| Compound | Symmetry | System | Functional | Work function [eV] |
|---|---|---|---|---|
| Ba3LaO4 | R-3m | (01-15) surface | DFT (r2SCAN) | 2.60 |